First-principles data

Compound, Symmetry, Functional, Average volume per atom [Å^3/atom]
hexagonal ThNi2Rh3, P6/mmm, r2SCAN, 15.7
La4Cr4O11, Pm, r2SCAN+U, 12.4